First-principles data

[DFT (LDA)] PtCu4 (space group R-3m): enthalpy of formation = -0.03 eV per atom
[DFT-PBEsol] Mg2Zn2S3Se (space group Cm), (10-10) biaxial strain ε∥ = +1.6%, ordered-cell indexing: lattice parameter a = 6.707 Å, lattice parameter b = 3.984 Å, lattice constant c = 13.16 Å
[PBE+D3(BJ)] zirconium disulphide (space group P63mc), isolated sheet, 1-layer: cleavage energy = 0.38 J/m²
[DFT-PBE] LISe (space group R3m): atomic volume = 27.0 Å3/atom
[DFT-PBEsol] zinc-blende GaP (space group F-43m), (110) surface, 21.1 Å film: mean nearest-neighbour distance = 2.344 Å, slab thickness between the outermost nuclei = 19.64 Å, separation of the closest pair of atoms = 2.318 Å
[DFT-r2SCAN] BaPb3(0001) surface (space group R-3m), slab thickness = 5.7 Å: vacuum work function = 2.55 eV
[DFT-r2SCAN] PtNiGeSi (space group Pm): density of states within about 0.4 eV of the Fermi energy = 0.278 states/eV per atom
[DFT-r2SCAN] SnSi7C6Ge2 (space group Pm), P-for-Si substitution (PSi) (site 4 of 7), substituted fraction x = 1/14: density of states within about 0.4 eV of the Fermi energy = 0.119 states/eV per atom